Computed values

According to DFT-r2SCAN, CrMnAl (110) in No. 107 (CrMnAl termination above CrMnAl) has a γ_surf of 1.52 J/m².
According to DFT-r2SCAN, YTiSi (100) in No. 129 (YTiSi termination above YTiSi) has a γ_surf of 1.67 J/m².
According to DFT-r2SCAN, CuAuF5 (010) in No. 2 (half a plane of Au termination above F) has a γ_surf of 0.18 J/m².
According to DFT-r2SCAN, LuBiO2 (10-11) in No. 166 (half a plane of Bi termination above O) has a γ_surf of 1.05 J/m².
According to DFT-r2SCAN, NdIrIn2 (001) in No. 63 (In termination above NdIr) has a γ_surf of 1.15 J/m².
At the r²SCAN+rVV10 level, hexagonal Sb2Te (01-12) in No. 164 (Sb termination above Sb and Te) shows a γ_surf of 0.47 J/m².
According to DFT-r2SCAN, Tl2Zr3OF12 (10-14) in No. 166 (half a plane of F termination above half a plane of F and F) has a γ_surf of 0.42 J/m².
According to DFT-r2SCAN, the (010) surface of Ca4Hf4O11 in Pm (ending in half a plane of Ca2O over 2 O) has a γ_surf of 1.29 J/m².
According to DFT-r2SCAN, beta-Gd2B4O9 (10-1) (BO termination above O) has a γ_surf of 0.83 J/m².
At the r²SCAN+U level, the (110) surface of K2NaNiF6 in I4/mmm (ending in half a plane of K over F) shows a γ_surf of 0.55 J/m².
According to DFT-r2SCAN, Ga3VO7 (11-20) in No. 160 (GaO termination above O) has a γ_surf of 1.48 J/m².
At the r²SCAN+rVV10 level, LaPdSb2 (001) in No. 129 (half a plane of Sb termination above La) shows a γ_surf of 1.03 J/m².
Measurements on HfC (phase not stated) find a mean surface energy of 2.13 J/m² (1723 K, multiphase equilibrium). At the DFT-r2SCAN level, rock-salt hafnium carbide (110) (HfC termination above HfC) shows a γ_surf of 3.85 J/m².
At the DFT-r2SCAN level, Ga2SnO4 (120) in No. 40 (half a plane of O termination above O and Ga) shows a γ_surf of 1.04 J/m².
According to DFT-r2SCAN, yttrium diselenide (100) in No. 14 (Se termination above Y) has a γ_surf of 0.54 J/m².
According to DFT-r2SCAN, the (100) surface of Cr4GeS8 in F-43m (ending in 2 S over 2 S and 2 Cr) has a γ_surf of 0.36 J/m².